Computed values

Formula, Case, Method, Remark, Result
bare a-InGaZnO₄, "surface Ga atom (bonded to 3 O, and to F of the adsorbate; 1.7 Å below the adsorbate-free surface's top heavy atom; one of 2 alike) beside reacted NF3 (split into NO (with O from the slab, on O), F (on In and Zn) and 2 × F (on Ga)), adsorbed at a surface density of 0.86 × 10¹⁴ per cm²", r2SCAN+rVV10, "one small patch, and a learned potential made the glass; other products may be lower", shortest bond length Ga-O 1.80 Å; longest bond length Ga-O 1.85 Å; bond length Ga-F (to the adsorbate) 1.86 Å
bare β-Ga₂O₃ (010) surface, "surface Ga atom (bonded to 5 O; 1.7 Å below the adsorbate-free surface's top heavy atom) beside the adsorbed product of the step HfCl4 → HfCl3* + Cl*, adsorbed at a surface density of 0.73 × 10¹⁴ per cm²", r2SCAN+rVV10, "the surface is metastable, as it has a lower form; the product may have lower forms", shortest bond length Ga-O 1.85 Å; longest bond length Ga-O 2.07 Å